DFT results

Ni₂AsSb (P6̄m2), +3% strain along [112̄0], no Poisson relaxation; MACE-MPA-0 (machine-learned potential); energy relative to the unstrained cell 7.940 meV/atom; uniaxial stress, positive in tension 5.110 GPa
PbSnSeTe (P4/mmm), ε_[001] = +3%, uniaxial; r2SCAN; energy relative to the unstrained cell 9.144 meV/atom; uniaxial stress, positive in tension 2.969 GPa
Nb₂AsP (Imm2), +1.5% strain along [001], no Poisson relaxation; PBEsol; energy relative to the unstrained cell 2.598 meV/atom; uniaxial stress, positive in tension 3.703 GPa
lead tin tetrafluoride (C222₁), biaxially strained by -2% in the (010) plane; PBEsol; energy relative to the unstrained cell 4.687 meV/atom; mean in-plane stress, positive in tension -2.088 GPa
Al₂Ga₃N₂As₃ (R3m), -2.25% strain along [0001], no Poisson relaxation; MACE-MPA-0 (machine-learned potential); energy relative to the unstrained cell 5.630 meV/atom; uniaxial stress, positive in tension -4.436 GPa
Ag₆CuLiO₄ (C2), biaxially strained by -2% in the (010) plane; PBE (remark: doubtful: the cells may differ in a second way, such as a distortion that only some of them made, so their differences needn't come from the stated change); energy relative to the unstrained cell -0.242 meV/atom; mean in-plane stress, positive in tension -0.887 GPa
MgZnW2O8 (P2), -2% biaxial strain in the (001) plane; PBE; energy relative to the unstrained cell 7.223 meV/atom; mean in-plane stress, positive in tension -5.009 GPa
Zn₂CdSe₃ (P3m1), ε_[112̄0] = +1.5%, uniaxial; Stillinger-Weber (force field); energy relative to the unstrained cell 1.544 meV/atom; uniaxial stress, positive in tension 1.350 GPa
Al4ZrC4 (P-3m1), -2% uniaxial strain along [1-100]; SevenNet-0 (machine-learned potential); energy relative to the unstrained cell 3.685 meV/atom; uniaxial stress, positive in tension -4.898 GPa
NaLiSbNbS₆ (R3), +4.5% strain along [0001], no Poisson relaxation; PET-OMAD-S (machine-learned potential); energy relative to the unstrained cell 3.754 meV/atom; uniaxial stress, positive in tension 1.040 GPa
Al₂GaInO₆ (R3), +4.5% strain along [11̄00], no Poisson relaxation; MACE-MPA-0 (machine-learned potential); energy relative to the unstrained cell 20.31 meV/atom; uniaxial stress, positive in tension 13.65 GPa
Al₃TiO₆ (R3), biaxially strained by +0.75% in the (0001) plane; MACE-MPA-0 (machine-learned potential); energy relative to the unstrained cell 1.550 meV/atom; mean in-plane stress, positive in tension 3.583 GPa
titanium orthosilicate (Cmmm), biaxially strained by -0.5% in the (001) plane; PET-OMat-S (machine-learned potential); energy relative to the unstrained cell 0.643 meV/atom; mean in-plane stress, positive in tension -2.175 GPa
Ir₂RuTiO₈ (Cmm2), ε_[010] = +1.6%, uniaxial; SevenNet-0 (machine-learned potential); energy relative to the unstrained cell 2.510 meV/atom; uniaxial stress, positive in tension 4.585 GPa
SnIn₄Ag₃ (Pm), +2% strain along [001], no Poisson relaxation; MACE-MPA-0 (machine-learned potential); energy relative to the unstrained cell 1.218 meV/atom; uniaxial stress, positive in tension 0.808 GPa
HgCd₅S₆ (Cm), biaxially strained by +0.5% in the (001) plane; PET-OMat-S+D3(BJ) (machine-learned potential); energy relative to the unstrained cell 0.366 meV/atom; mean in-plane stress, positive in tension 0.464 GPa
alpha-CsCl (Pm-3m), +1.5% biaxial strain in the (001) plane; PBEsol; energy relative to the unstrained cell 1.731 meV/atom; mean in-plane stress, positive in tension 0.608 GPa
InPtLaSi₂ (Pmm2), +2% strain along [100], no Poisson relaxation; PET-OMat-S (machine-learned potential); energy relative to the unstrained cell 3.522 meV/atom; uniaxial stress, positive in tension 2.665 GPa
CaSnSe2 (R-3m), +1.5% biaxial strain in the (11-20) plane; SevenNet-l3i5 (machine-learned potential); energy relative to the unstrained cell 2.952 meV/atom; mean in-plane stress, positive in tension 1.113 GPa
LiNbO3-type zinc metatitanate (R3c), +1.5% strain along [11̄00], no Poisson relaxation; PET-OMAD-S (machine-learned potential); energy relative to the unstrained cell 2.171 meV/atom; uniaxial stress, positive in tension 4.471 GPa
SrCaO₄ (I422), ε_[001] = -1.5%, uniaxial; PBEsol; energy relative to the unstrained cell 1.941 meV/atom; uniaxial stress, positive in tension -3.342 GPa
zinc-blende boron monophosphide (F4̄3m), -1.5% strain along [111], no Poisson relaxation; PBE+D3(BJ); energy relative to the unstrained cell 3.617 meV/atom; uniaxial stress, positive in tension -6.701 GPa
B20 RuGe (P2₁3), biaxially strained by +3% in the (001) plane; PET-OMat-S (machine-learned potential); energy relative to the unstrained cell 16.16 meV/atom; mean in-plane stress, positive in tension 6.006 GPa
Pt₃SnS₂Se₆, sheet, +0.8% uniaxial strain along the shortest lattice vector; PET-OMat-S (machine-learned potential); energy relative to the unstrained cell 0.554 meV/atom; uniaxial stress, positive in tension 0.532 N/m
rock-salt indium mononitride, +1.6% strain along [001], no Poisson relaxation; PBE; energy relative to the unstrained cell 2.264 meV/atom; uniaxial stress, positive in tension 3.636 GPa
diphosphorus pentaselenide (Fdd2), biaxially strained by +1.2% in the (100) plane; optB88-vdW; energy relative to the unstrained cell 0.572 meV/atom; mean in-plane stress, positive in tension 0.239 GPa
anhydrite II (anhydrous calcium sulfate), ε_[100] = +0.8%, uniaxial; MACE-MPA-0 (machine-learned potential); energy relative to the unstrained cell 0.235 meV/atom; uniaxial stress, positive in tension 0.707 GPa
Ga₂Sc₃N₅ (C2/m), biaxially strained by -0.75% in the (001) plane; MACE-MPA-0+D3(BJ) (machine-learned potential); energy relative to the unstrained cell 1.600 meV/atom; mean in-plane stress, positive in tension -3.302 GPa
NiCoMn₂Sb₂ (R3m), biaxially strained by +1.6% in the (112̄0) plane; MACE-MPA-0 (machine-learned potential); energy relative to the unstrained cell 5.506 meV/atom; mean in-plane stress, positive in tension 3.113 GPa
cubic BaTiO3 (Pm-3m), +2.4% biaxial strain in the (001) plane; r2SCAN; energy relative to the unstrained cell 14.13 meV/atom; mean in-plane stress, positive in tension 7.381 GPa
SnHfGe₄Si₂O₁₆ (Cm), biaxially strained by -1% in the (100) plane; PET-OMAD-S (machine-learned potential); energy relative to the unstrained cell 3.047 meV/atom; mean in-plane stress, positive in tension -5.132 GPa
shandite-type Pb₂Pd₃S₂, ε_[112̄0] = -1%, uniaxial; PET-MAD-S 1.6 (machine-learned potential); energy relative to the unstrained cell 0.395 meV/atom; uniaxial stress, positive in tension -0.546 GPa